| compound | space group | case | method | remark | result |
|---|---|---|---|---|---|
| HfO2(-111) (monoclinic, hydroxylated, 2.3 terminal OH nm⁻² + 2.3 bridging OH nm⁻²) | - | surface Hf atom (bonded to 6 O, and to O of the adsorbate; 1.6 Å below the adsorbate-free surface's top heavy atom) beside the adsorbed product of the step Ru(chd)(CO)3 → Ru(chd)(CO)2* + CO (chd = 1,3-cyclohexadiene), surface coverage 0.76 nm⁻² | r2SCAN on r2SCAN+rVV10 geometries | the product may have lower forms | Bader charge of Hf (ground state) 2.68 e; Bader charge of Hf (with the core hole, counting its charge) 2.81 e |
| excess hydrogen atom in a-Ti37Al27C36 | - | not ZPE-corrected, lowest-energy site of one cell, surrounding Ti atoms at 1.92, 1.94, 1.98 and 2.42 Å | RPBE on rescaled r2SCAN geometries | not checked against measurements; a learned potential made the glass | solution energy at the most stable site (per atom, from H2 gas) -0.29 eV |
| LiCu2Ge | Fm-3m | - | LAK | not checked against measurements | product ρλ of resistivity and mean free path (constant mean free path) 9.41 ×10⁻¹⁶ Ω m² |
| reaction of MoO2F2 with SiH2Cl2 to form MoO2(SiHCl2)F and HF in the gas phase | - | - | PBE0-D3(BJ)//ωB97X-D3(BJ) | not checked against measurements; a species has a lower, rearranged form | reaction enthalpy at 298 K 105.2 kJ/mol |
| amorphous InGaZnO_x (In/Ga/Zn molar ratio 3/1/2) | - | Ga atom (bonded to 4 O; 3.17 Å from the defect) at an O vacancy holding two H (charge 0; as two H on metals; the missing O was bonded to 2 In, 1 Ga and 1 Zn; nearest metals In at 2.1 Å, In at 2.1 Å, Ga at 2.3 Å, Zn at 2.8 Å and Ga at 3.3 Å) | r2SCAN | not checked against measurements; a learned potential made the glass; includes a lasting rearrangement of the glass; with the core hole its sign may differ | initial-state Ga 1s binding-energy shift (relative to its element's mean in the defect-free film) -0.12 eV; initial-state Ga 1s binding-energy shift (relative to the same atom without the defect) 0.17 eV |
| gas-phase dissociative ionization e⁻ + HfCp(NH2)2 → Hf(NH2)2⁺ + Cp + 2 e⁻ | - | - | r2SCAN-D4//ωB97X-D3(BJ) | not checked against measurements | thermochemical threshold energy at 0 K 10.47 eV |
| pristine TiN(100) | - | C atom (in C2H6N; bonded to 3 H and N; one of 2 alike) of the adsorbed product of the step Hf(NMe2)4 → Hf(NMe2)3* + NMe2*, surface coverage 0.86 nm⁻² | r2SCAN on r2SCAN+rVV10 geometries | the program warned about the relaxation's electronic state; the product may have lower forms; the hole is probably overscreened in this small cell | Bader charge of C (with the core hole, counting its charge) -0.75 e; adsorbate's gain of Bader electrons with the core hole (which overstates the charge transfer) 0.60 |
| bond cleavage in isolated AsCl2(NCO)⁻ giving AsCl2 + NCO⁻ | - | - | ωB97M-V//ωB97X-D3(BJ) | not checked against measurements | dissociation energy at 0 K 1.60 eV |
| (0001) plane of graphite | - | one impact of a neutral 30 eV Ar atom, normal incidence, impact parameters 0.08 and 1.36 Å to two top-layer C atoms, slab at 0 K, depth measured from the topmost host atom, positive inward | r2SCAN molecular dynamics | one trajectory, not a mean | gain in potential energy (at 1.1 fs) -0.03 eV; gain in potential energy (at 6.5 fs) 0.20 eV; gain in potential energy (at 12 fs) 2.26 eV; gain in potential energy (at 17.9 fs) 10.26 eV; gain in potential energy (at 22.5 fs) 15.48 eV; gain in potential energy (at 29.4 fs) 16.55 eV |
| non-crystalline SiO2 with 4.1 surface OH groups per square nanometer | - | reaction O-H* + HfCp(NMe2)3 → O-Hf(C5H5)(NMe2)2* + HNMe2 (HfCp(NMe2)3 = (cyclopentadienyl)tris(dimethylamido)hafnium) at a full inhibitor layer of benzotriazole (bound by benzotriazole + OH* → C6H4N3* + H2O; 2.1 per nm²), less one molecule per cell,, in-plane cell area 1.45 nm² | ωB97M-V//r2SCAN+rVV10 | not checked against measurements; from a constrained structure, not a true saddle; one patch of a glass that a learned potential made; the reference layer relaxed to a lower form; the slab has a lower form | transition-state energy (relative to the separated reactants) -1.06 eV; shift of the transition-state energy by the inhibitor (inhibited less uninhibited surface, each at its best site) 0.65 eV |
| tetragonal polymorph of Hf0.5Zr0.5O2 (P42/nmc) with 6.25% of its cation sites taken by Al and 6.25% by Ta | - | zero pressure, one Hf14Zr14Al2Ta2O64 SQS | HSE06 | not checked against measurements; the tetragonal cell is distorted, and is tetragonal only on average | mean optical permittivity 4.44 |
| HfO2 (Pca2₁) doped with Si at 3.12% of the cation sublattice | - | at zero stress, single quasirandom Hf31SiO64 supercell without domain walls, tensor axes: 1 long axis, 3 along P (P = 0 in fluorite) | HSE06 | not checked against measurements | elastic constant C44 90 GPa; elastic constant C55 69 GPa; elastic constant C66 116 GPa |
| amorphous TiO2 with 4.1 OH per nm² | - | reaction C2H5O* → C2H4 + O* + H* at a full inhibitor layer of ethanol (bound by EtOH + OH* → C2H5O* + H2O; 4.1 per nm²), 1.46 nm² cell | transition-state theory on HSE06-D3(BJ)//r2SCAN+rVV10 | r2SCAN+rVV10 missed its lab check on layers' densities and losses; one patch of a glass that a learned potential made; the loss may only thin the layer | log10 of the net rate per site in s⁻¹, ignoring competing reactions (150 °C) -5.2; log10 of the net rate per site in s⁻¹, ignoring competing reactions (250 °C) -1.9; log10 of the net rate per site in s⁻¹, ignoring competing reactions (350 °C) 0.4; log10 of the net rate per site in s⁻¹, ignoring competing reactions (450 °C) 2.0 |
| platinum silicide (PtSi) | Pnma | Si interstitial (Si_{i}) | PBEsol + dilute-defect thermodynamics | not checked against measurements; the crystal distorts easily, so it may depend on the cell; a host atom left its site as it relaxed | effective formation energy at low temperature (stoichiometric crystal) 4.41 eV |
| gas-phase reaction SiH3(NEt2) + NH3 → SiH3(NH2) + HNEt2 | - | - | PBE0-D3(BJ) | not checked against measurements; the barrier from the reactants' complex may be much higher | activation enthalpy at 298 K (one step, from separated reactants) 90.8 kJ/mol; activation entropy at 298 K and 1 bar (one step, from separated reactants) -175 J/(mol K) |
| D8m pentavanadium trisilicide | - | - | optB88-vdW//rev-vdW-DF2 | - | harmonic enthalpy of formation at 298 K -0.493 eV/atom |
| fragmentation of gas-phase Ge(NH2)4⁺ to NH2⁺ and neutral Ge(NH2)3 | - | - | ωB97M-V//ωB97X-D3(BJ) | not checked against measurements | dissociation energy at 0 K 6.29 eV |
| silicon (Si) | - | Cl-C pair (Cl_{i}–C_{Si}), charge +1, C1 symmetry, local vibrational mode: the highest of 3, mainly a stretch of Si-C | r2SCAN | - | share of the mode's kinetic energy (on the defect's C) 0.79; share of the mode's kinetic energy (on a Si 1.93 Å from the defect's C) 0.16; angle of the motion from a ⟨111⟩ direction (for the defect's C) 25 degrees |
| Cl⁻ formation from gas-phase RuH2Cl2⁻ by neutral loss of RuH2Cl | - | - | ωB97M-V//ωB97X-D3(BJ) | not checked against measurements; a species has a lower, rearranged form | dissociation energy at 0 K 2.85 eV |
| zinc-blende GaAs | F-43m | O on As's site next to Si on Ga's site, charge +2, atom: O with 1 Si at 1.63 Å and 1 Ga at 1.99 Å, part of the defect | PBEsol ΔSCF on r2SCAN geometries | such values missed their lab check; one k-point can split like atoms by about 0.3 eV; less sure, as charge may have moved towards the hole | core-level O 1s binding-energy shift (relative to O on As's site at charge +1) 0.28 eV |
| amorphous In-Ga oxide (In:Ga = 1:1) | - | In atom (bonded to 6 O; 3.97 Å from the defect) at an O vacancy holding one H (charge -1; as H on metal; the missing O was bonded to 3 In; nearest metals In at 1.7 Å, In at 1.9 Å, In at 2.4 Å, Ga at 3.4 Å and In at 3.4 Å) | HSE06 on r2SCAN geometries | such values missed their lab check, which had only other elements; a learned potential made the glass; metals trap two of the electrons, and in HSE06 such forms are almost never as stable as charge +1 | quadrupole coupling C_Q of ¹¹⁵In 230 MHz |
| the gas-phase ion-pair formation e⁻ + ReO2Me → ReO2⁻ + CH3⁺ + e⁻ | - | - | PBE0-D3(BJ)//ωB97X-D3(BJ) | not checked against measurements | thermochemical threshold energy at 0 K 10.96 eV |
| gas-phase reaction Pd(Me-amd)2 → Pd(Me-amd) + Me-amd | - | Me-amd: N,N'-dimethylacetamidinato | a collision-limit estimate on PBE0-D3(BJ) | not checked against measurements | log10 of an upper bound on the high-pressure rate constant in s⁻¹ (200 °C) -14.4; log10 of an upper bound on the high-pressure rate constant in s⁻¹ (300 °C) -8.1; log10 of an upper bound on the high-pressure rate constant in s⁻¹ (400 °C) -3.6 |
| α-aluminium oxide | - | Cu interstitial (Cu_{i}), charge 0, spin 1/2, about C1 symmetry, nucleus: O with 3 Al at 1.80 to 1.89 Å and 1 Cu at 2.03 Å, 2.45 Å from the atom with the most spin | r2SCAN on HSE06 geometries | this charge is never the stable one | net spin on the atom (in its Voronoi cell) 0.125 electrons |
| dissociation of adsorbed SiHCH2CHCH2 into adsorbed SiCH2CHCH2 and an adsorbed H atom on Ni-terminated δ-Ni2Si(100) (axes b < a < c) | - | - | rev-vdW-DF2 | not checked against measurements | reaction energy (each species adsorbed separately) -0.08 eV |
| amorphous InZnO_x (In/Zn = 1/3) | - | Zn atom (bonded to 4 O; 3.82 Å from the defect) at an O vacancy (charge 0; the missing O was bonded to 1 In and 3 Zn; nearest metals Zn at 1.6 Å, Zn at 1.8 Å, In at 1.9 Å, Zn at 3.1 Å and Zn at 3.2 Å) | HSE06 on r2SCAN geometries | such values missed their lab check; a learned potential made the glass; it may ionize in a larger cell | quadrupole coupling C_Q of ⁶⁷Zn -17.5 MHz |
| breakup of the free PbF⁺ molecular ion into atomic lead and F⁺ | - | - | ωB97M-V//ωB97X-D3(BJ) | not checked against measurements; an atom's spin-orbit lowering may be too small | dissociation energy at 0 K 14.03 eV |
| Al solute at the fcc Ir Σ3 (111)[1-10] STGB (coherent twin) | - | substitutional at Ir site, 5.21 solute atoms/nm² | PBEsol with spin–orbit coupling + Landauer transport | the same calculation in r2SCAN missed its lab check on pure metals' clean boundaries; may not be converged | specific resistance added to the clean boundary's 0.587 fΩ m²; specific resistance 0.724 fΩ m²; mean electron reflection probability 56.8 %; Landauer conductance per area 0.7845 ×10¹⁵ S/m² |
| amorphous InZnO_x (In/Zn = 2/1) | - | H atom (neighbours In at 1.91 Å (which has 3 O), Zn at 1.99 Å (4 O), Zn at 2.07 Å (4 O); nearest O at 2.47 and 2.48 Å) at an O vacancy holding one H (charge 0; as H on metal; the missing O was bonded to 3 In; nearest metals In at 2.0 Å, In at 2.0 Å, In at 2.7 Å, In at 3.4 Å and In at 3.5 Å) | r2SCAN | not checked against measurements; a learned potential made the glass; it may ionize in a larger cell; this form is never the stable one in HSE06 | isotropic ¹H hyperfine coupling 54.9 MHz; principal ¹H hyperfine value (smallest in size) 53.7 MHz; principal ¹H hyperfine value (middle in size) 54.0 MHz; principal ¹H hyperfine value (largest in size) 57.0 MHz |
| O⁻ formation from gaseous PO(OH)2 by electron-induced ion-pair dissociation, leaving P(OH)2⁺ | - | - | r2SCAN-D4//ωB97X-D3(BJ) | not checked against measurements | thermochemical threshold energy at 0 K 11.36 eV |
| gas-phase bond fission of BiF5 yielding BiF4 + F | - | - | ωB97M-V//ωB97X-D3(BJ) | not checked against measurements; unsure, as CCSD(T) disagrees | bond dissociation energy at 0 K 2.51 eV |
| amorphous InGaZnO4 (cooled at 270 K/ps) | - | O atom (neighbours Ga at 1.91 Å (which has 4 O), Ga at 1.94 Å (5 O), In at 2.17 Å (4 O); 3.69 Å from the defect) at interstitial H (charge -1; as H on metal; nearest metals In at 1.8 Å, Zn at 2.1 Å, In at 2.8 Å, Ga at 3.1 Å and Zn at 3.3 Å) | r2SCAN ΔSCF | not checked against measurements; a learned potential made the glass; usually not the lowest form at this charge; includes a lasting rearrangement of the glass; without the cell's charged background, about 0.2 eV higher per unit of positive charge | core-level O 1s binding-energy shift (relative to its element's mean in the defect-free film) 0.01 eV |